DFT results

We ran PBE+D3(BJ) on CdPTe$_{3}$ (C2/m) and found that its effective mass of electrons is 0.33 m0.

When BaNiF$_{4}$ (barium nickel fluoride) (Cmc2$_{1}$) (+1.5% strain along the [100] axis, no transverse cell relaxation) is calculated with LAK (remark: doubtful), the effective mass of electrons is 1.92 m0.

We ran MS2 on BaPbHf$_{2}$O$_{6}$ (P4/mmm) and found that its effective mass of electrons is 0.80 m0.

When h-boron nitride (-0.8% [11$\bar{2}$0] uniaxial strain) is calculated with rev-vdW-DF2, the effective mass of electrons is 0.52 m0.

We ran WC on CsRbH2 (P4/mmm) and found that its effective mass of electrons is 0.48 m0.

When GaAlO$_{3}$ (Pmn2$_{1}$) is calculated with GGA-PBE, the effective mass of electrons is 0.39 m0.

We ran PBEsol+D3(BJ) on trigonal selenium (P3$_{2}$21) (under biaxial strain of +2.4% in the (0001) plane) and found that its effective mass of electrons is 0.12 m0.

We ran r²SCAN on GaSb$_{4}$As$_{5}$ (Cm) (remark: doubtful) and found that its effective mass of electrons is 0.58 m0.

We ran GGA-PBE on Sn$_{3}$N$_{4}$ (tin(IV) nitride) (I$\bar{4}$3d) (remark: doubtful: the gap is so narrow that the bands may be inverted) and found that its effective mass of electrons is 0.13 m0.

We ran r²SCAN on NaScF$_{4}$ (sodium scandium tetrafluoride) (P$\bar{6}$) (remark: doubtful) and found that its effective mass of electrons is 8.30 m0.

We ran PW91 on Ba$_{2}$NF (P$\bar{3}$m1) (under biaxial strain of +1.5% in the (0001) plane) and found that its effective mass of electrons is 0.32 m0.

When ScNbO$_{4}$ (scandium niobate) (P$\bar{4}$m2) is calculated with GGA-PBEsol (remark: doubtful), the effective mass of electrons is 0.60 m0.

We ran GGA-PBEsol on CaPbZr$_{2}$O$_{6}$ (Amm2) (remark: doubtful) and found that its effective mass of electrons is 0.83 m0.

When CsSrBr$_{3}$ (cesium strontium bromide) (P1) is calculated with LDA, the effective mass of electrons is 0.33 m0.

We ran LAK on BaCaZr$_{2}$O$_{6}$ (P4/mmm) and found that its effective mass of electrons is 0.55 m0.

When Ge3Si13 (Cm) (-0.8% biaxial strain in the (001) plane) is calculated with GGA-PBEsol, the effective mass of electrons is 0.27 m0.

We ran MS2 on Mg$_{3}$CdZn$_{2}$S$_{6}$ (P3m1) and found that its effective mass of electrons is 0.22 m0.

We ran GGA-PBE on GaAl4Sb5 (R3m) (-0.75% biaxial strain in the (0001) plane) and found that its effective mass of electrons is 0.06 m0.

When PbSe (lead(II) selenide) (I4/mmm) is calculated with rev-vdW-DF2, the effective mass of electrons is 0.12 m0. In the lab, PbSe (NaCl type, Fm-3m) shows an electron mass of 0.3 m_e (300 K, density-of-states).

When ordered Sn$_{0.2}$Si$_{0.8}$C (R3m) (under biaxial strain of -0.75% in the (10$\bar{1}$0) plane) is calculated with GFN1-xTB (tight binding) (remark: doubtful), the effective mass of electrons is 0.65 m0.

When CdAlGaS$_{4}$ (I$\bar{4}$) (-3% biaxial strain parallel to (110), zero out-of-plane strain) is calculated with GGA-PBE, the effective mass of electrons is 0.26 m0.

We ran GGA-PBEsol on Li$_{2}$NbBiO$_{6}$ (R3) (under biaxial strain of +3% in the (0001) plane) and found that its effective mass of electrons is 0.66 m0.

We ran r²SCAN on ordered Ge$_{0.3125}$Si$_{0.6875}$ (Pm) (under biaxial strain of +1% in the (001) plane) and found that its effective mass of electrons is 0.27 m0.

When defect chalcopyrite CdIn2Te4 (I-4) (+0.8% uniaxial strain along [001]) is calculated with GGA-PBE, the effective mass of electrons is 0.09 m0. In experiments on unstrained CdIn2Te4 (I-4), the electron mass is 0.15 m_e (approximate, thermoelectric power).